DFT results

Mg2N4SiTh (No. 121) / r2SCAN (remark: without LO-TO splitting) / highest Γ-point phonon frequency: 757 cm⁻¹
AcBiO2Se (No. 8) / r2SCAN (remark: without LO-TO splitting) / highest Γ-point phonon frequency: 476 cm⁻¹
Na4WO5 (P-1) / r2SCAN (remark: without LO-TO splitting) / highest Γ-point phonon frequency: 791 cm⁻¹
BaO5SiSr2 (No. 140) / r2SCAN (remark: without LO-TO splitting) / highest Γ-point phonon frequency: 929 cm⁻¹